1. (010)-oriented ordered InP0.5Sb0.5 surface (Cm), 8.8 Å thick layer: HSE06 calculated band gap 1.6 eV
2. BaHfP2 (C2/m): PBEsol bulk modulus 78 GPa
3. Zr4PdAg (P4/mmm), neutral palladium on the zirconium site (13-fold site), relative to the pure elements, supercell of 24 atoms: PBEsol defect formation energy 0.5 eV
4. InAlBP3 (Imm2): r²SCAN energy of formation -0.2 eV per atom
5. magnesium sesquicarbide (C2/m): r2SCAN+rVV10 calculated widest gap near the Fermi level 1.891 eV, calculated gap between filled and empty levels 1.891 eV
6. SnPtSe4 (C2/m), sheet, 1 layer: rev-vdW-DF2 hole mass (harmonic mean over directions) 0.422 m_e
7. B6As5Sb (Pm), neutral arsenic monovacancy (site 4 of 5), 48-atom host supercell: LDA (remark: doubtful: the moment doesn't fit the electron count, so bands are partly filled on this k-mesh) net spin moment of the cell 0.866 μB, largest spin moment on one atom 0.096 μB
8. ZrPd6Sb (P4/mmm): HSE06 density of states within about 0.4 eV of the Fermi level 0.349 states/eV per atom
9. (101)-oriented ScCr2Ga4 surface (I4/mmm), 3.9 Å thick layer: PBEsol+SOC (remark: doubtful: it includes the strain energy of another functional's geometry) surface energy 1.4 J/m²
10. (100)-oriented SrPt2GaGe surface (P4/nmm), 6.5 Å thick layer: r2SCAN+D3(BJ) work function 3.6 eV
11. MnRh4NiGa2 (P4/mmm): PBEsol+DMFT largest lasting moment of a d shell in the paramagnet 3.840 μB, largest instantaneous moment of a d shell 3.969 μB
12. MnFe2Al (Fm-3m), vanadium substitutional on manganese, substituted fraction x = 1/8: PBEsol (remark: not the ground state) substitution energy -1.1 eV